Computed values

formula  space group  method  relative mass increase Δm/m0 for the first Al uptake step [%]
Ta3B2C  #65  DFT (r2SCAN)  20.3
Ti2Ni3Si  P63/mmc  DFT (r2SCAN)  9.0